First-principles data

When the (100) face of monoclinic Bi<sub>2</sub>CsRbS<sub>4</sub> (space group C2) (11.8 Å thick) is calculated with GGA-PBEsol, the valence band maximum below the vacuum level is 4.99 eV.

We ran TM on triclinic As<sub>3</sub>Nb<sub>2</sub>P<sub>5</sub>Ta<sub>2</sub> (space group P1) (remark: doubtful: it includes the strain energy of another functional's geometry) and found that its ΔE<sub>mix</sub> vs. Cm TaNbAs<sub>4</sub> and Cm TaNbP<sub>4</sub> is 15.16 meV per atom.

When In5GeSeS3 (space group Cm) is calculated with GGA-PBEsol, the density of states within about 0.4 eV of the Fermi energy is 0.262 states/eV per atom.

We ran r2SCAN+SOC on a substitutional Ca impurity at the Cu site (Ca<sub>Cu</sub>) in cubic Cu<sub>3</sub>Pt (space group Pm-3m) (1 in every 24 substituted) (remark: doubtful: it includes the strain energy of another functional's geometry) and found that its substitution energy is 0.03 eV.

When Bi4Se3 (R-3m) is measured, a = 4.27, c = 39.9 Å (single crystal). We ran r2SCAN+D3(BJ) on laitakarite (Bi<sub>4</sub>Se<sub>3</sub>) (space group R-3m) and found that its cell parameter a is 4.271 Å and its c-axis length is 40.67 Å.

When monoclinic Ag<sub>4</sub>AsK<sub>4</sub>P<sub>3</sub>Rb<sub>4</sub> (space group Cm) is calculated with CAM-B3LYP, the computed VBM–CBM gap is 4.24 eV.

When the (110) face of cubic Cu<sub>2</sub>GaZr (space group Fm-3m) (6.5 Å thick) is calculated with rev-vdW-DF2, the work function Φ is 4.63 eV.

When a (110) surface slab of TiV<sub>2</sub> (~9 Å thick, outermost Ti replaced by Sc) is calculated with r²SCAN, the work function Φ is 3.95 eV.